Calculated properties

formula  symmetry  system  theory  remark  result
NiCoGeSi  Pm  +6.75% [001]/[010] shear strain  PBEsol  -  mean density of states in a window of roughly ±0.2 eV centred on EF 0.383 states/eV per atom; strain-induced change in total energy 18.17 meV/atom; shear stress 6.974 GPa
MnP-type nickel monosilicide  Pnma  -  PBE  -  mean density of states in a window of roughly ±0.2 eV centred on EF 0.259 states/eV per atom
In5AuNi2Pd2  Pm  +1% (001) biaxial strain  PBE  doubtful  mean density of states in a window of roughly ±0.2 eV centred on EF 0.410 states/eV per atom
RuNbO4  Cmmm  on the lattice of VNbO4  r2SCAN  -  mean density of states in a window of roughly ±0.2 eV centred on EF 0.363 states/eV per atom; spin polarization near the Fermi level -62.20 %; largest on-site spin moment 0.997 Bohr magnetons
NiCd3S4  Amm2  -  PBE  -  mean density of states in a window of roughly ±0.2 eV centred on EF 0.382 states/eV per atom; spin polarization near the Fermi level -67.77 %; largest on-site spin moment 1.257 Bohr magnetons
NbTa3N4  Pmm2  -  PBEsol  -  mean density of states in a window of roughly ±0.2 eV centred on EF 0.046 states/eV per atom
Bi2K3  C2/c  -  PBE  doubtful  mean density of states in a window of roughly ±0.2 eV centred on EF 0.786 states/eV per atom
BC8 germanium  -  -  PBE  -  mean density of states in a window of roughly ±0.2 eV centred on EF 0.197 states/eV per atom
Pt3IrGeSi3  Pm  -  LDA (VWN)  -  mean density of states in a window of roughly ±0.2 eV centred on EF 0.247 states/eV per atom
Zr2Ti3N5  C2/m  -1.5% biaxial strain in the (001) plane  PBE  -  mean density of states in a window of roughly ±0.2 eV centred on EF 0.409 states/eV per atom; strain-induced change in total energy 8.363 meV/atom; average in-plane stress (σxx + σyy)/2 (tensile > 0) -8.407 GPa
Zr2SeS  Imm2  in the unit cell of Ti2SeS  LDA  -  mean density of states in a window of roughly ±0.2 eV centred on EF 0.143 states/eV per atom
Zr4HfN5  I4/m  -0.5% strain applied along the [001] axis  PBEsol  -  mean density of states in a window of roughly ±0.2 eV centred on EF 0.315 states/eV per atom; strain-induced change in total energy 0.616 meV/atom; uniaxial stress σ (positive in tension) -3.052 GPa
InNi2Sb  Pmn21  uniaxial ε_[010] = +1.5%, ε⊥ = 0  PBE  -  mean density of states in a window of roughly ±0.2 eV centred on EF 0.400 states/eV per atom
SrPdZnGe2  I-4m2  -1.5% uniaxial strain along [100]  PBE  doubtful  mean density of states in a window of roughly ±0.2 eV centred on EF 0.347 states/eV per atom; strain-induced change in total energy 1.488 meV/atom
Mg3Ag2LiY3  Amm2  -  r2SCAN  -  mean density of states in a window of roughly ±0.2 eV centred on EF 0.863 states/eV per atom
NiCoSi4  R-3m  +0.75% strain applied along the [0001] axis  revTPSS  -  mean density of states in a window of roughly ±0.2 eV centred on EF 0.177 states/eV per atom